{"formula": "amorphous InGaZnO4", "case": "Ga atom (neighbours O at 1.83, 1.86, 1.88 and 1.89 Å; nearest metal Ga at 3.10 Å; 2.83 Å from the defect) at interstitial H (charge 0; as H on metal; nearest metals Zn at 1.8 Å, Ga at 2.5 Å, Ga at 2.6 Å, Ga at 2.8 Å and Zn at 2.9 Å)", "xc": "LAK on r2SCAN geometries", "remark": "a learned potential made the glass; the structure isn't a minimum in HSE06; this form is never the stable one in HSE06", "net s spin on the atom (in its PAW sphere) [electrons]": -0.001, "net p spin on the atom (in its PAW sphere) [electrons]": -0.002, "net d spin on the atom (in its PAW sphere) [electrons]": 0.000}